Simulation summary

Formula; System; Theory; Remark; Result
low-cristobalite SiO2 (101) facet terminated by single silanols at 4.9/nm²; "C atom (in C12H34N4Zr; bonded to 2 H, N and C; one of 4 alike) of reacted Zr(NEtMe)4 (turned into C12H34N4Zr (with H2 from the slab, on O)), adsorbed at an areal density of 0.61/nm²"; r2SCAN+rVV10; other products may be lower; "interatomic distance between bonded C and H atoms 1.10 Å; interatomic distance between bonded C and N atoms 1.46 Å; r(C-C) 1.53 Å; vertical position with respect to the top non-H surface atom prior to adsorption 2.8 Å"
an O vacancy near the interface of Si4O5N2 on Si(001); 1.3 Å into the amorphous Si4O5N2 from interface 2, at a site bonded to 2 Si; r²SCAN; "one site in one model; the same calculation in HSE06 missed its lab check"; U_eff = E(q+1) + E(q−1) − 2E(q) at q = +1 -1.42 eV
anatase-type TiO2 with Ti-site co-doping by 4 Al and 4 Ta per 8 formula units; lowest-energy configuration found, relaxed to zero stress, space group P2/c; r2SCAN+rVV10; not checked against measurements; "O weight at the valence band maximum (VBM) 0.98; Ta contribution to the conduction band minimum 0.85; O contribution to the conduction band minimum 0.09; Al contribution to the conduction band minimum 0.07"
Al-terminated NiAl(100) slab with Cl substituted at one Al site 2.9 Å below the surface; -; RPBE on rescaled rev-vdW-DF2 geometries; "the same calculation in rev-vdW-DF2 missed its lab check on pure metals; the clean slab may be magnetic; run without spin, though it may be magnetic"; formation energy of substitutional Cl on the Al site relative to HCl(g) − 1/2 H2(g) and Al(s) 4.48 eV
AlN(10-10) slab with a single H adsorbed on every top-layer N and a single NH2 on every top-layer Al; band of the symmetric C-H stretch of CH3 bonded to N (5 modes per cell) at the reacting site after the step N-H* + Hf(NMe2)4 → N-Hf(NMe2)3* + HNMe2, A_cell = 0.9 nm²; GGA-PBEsol; the product may have lower forms; mean bond distance of the stretching bonds 1.116 Å
gaseous GeHBr3; name: tribromogermane; r2SCAN-D4//ωB97X-D3(BJ); this method's mean absolute error is over its lab check's limit; ionisation energy (vertical) 10.13 eV
amorphous Si3N4 with 4.3 NH2 and 4.3 NH per nm² versus amorphous SiO2 with 4.1 OH per nm²; initial uptake of tricarbonyl(trimethylenemethane)ruthenium with no inhibitor, precursor at 10 Pa; transition-state theory on HSE06-D3(BJ)//r2SCAN+rVV10 (no better than guessing on published processes); "r2SCAN+rVV10 missed its lab check on sticking probabilities; first steps on ideal surfaces, not a film's selectivity; one patch of a glass that a learned potential made; the limits are for a further step that takes 1 s or no time; the reference surface relaxed to a lower form; the slab has a lower form; this approach missed its lab check on selectivity"; "lower-bound log₁₀ uptake-rate ratio, Si3N4/SiO2, at 150 °C -5.6; lower-bound log₁₀ uptake-rate ratio, Si3N4/SiO2, at 250 °C -6.3; lower-bound log₁₀ uptake-rate ratio, Si3N4/SiO2, at 350 °C -5.0; upper limit of the base-10 logarithm of the uptake rate on Si3N4 relative to SiO2 at 150 °C -2.3; upper limit of the base-10 logarithm of the uptake rate on Si3N4 relative to SiO2 at 250 °C 0.5; upper limit of the base-10 logarithm of the uptake rate on Si3N4 relative to SiO2 at 350 °C 2.7"
Cl-terminated (-111) surface of monoclinic HfO2 with 9.2 Cl atoms per nm²; ligand transfer Cl* + Zn(C2H5)2 → C2H5* + ZnCl(C2H5), which hands C2H5 to a top Hf atom (originally bonded to 4 O and 3 Cl), A = 1.31 nm² per surface cell; rev-vdW-DF2//r2SCAN+rVV10; "r2SCAN+rVV10 missed its lab check on barriers; a lower path may exist; includes the strain of a crowded layer; the product has a lower form; the products lie above the transition state; the saddle covers only part of the step"; overall barrier height with desorption, max(Ej − Ei) for state j after state i 1.29 eV
gas-phase dissociation SiF3(Me-amd) → SiF3 + Me-amd; Me-amd: N,N'-dimethylacetamidinato; PBE0-D3(BJ)//ωB97X-D3(BJ); not checked against measurements; bond dissociation energy (BDE) at 0 K 4.57 eV
reaction Sc(Me-amd)* → Sc* + Me-amd* on Sc/Si-terminated ScSi(010) (axes c < a < b); Me-amd: N,N'-dimethylacetamidinate; r2SCAN+rVV10//rev-vdW-DF2; "this method puts whole depositions too far uphill; the program warned about an electronic state"; reaction energy E_rxn, non-interacting separate adsorbates 1.12 eV
the reaction HCHO* → CH2* + O* on Rh(111); -; rev-vdW-DF2; -; "C–O distance in the transition state, breaking bond 2.04 Å; absolute value of the transition-state imaginary frequency, frozen slab 441 1/cm; net atomic Bader charges summed over the adsorbate in the transition state -0.66 e; ZPE difference between transition state and initial state -0.08 eV"
Br atom loss from gaseous LaCl2Br to form LaCl2; -; CCSD(T)//ωB97X-D3(BJ); not checked against measurements; bond dissociation energy (BDE) at 0 K 4.64 eV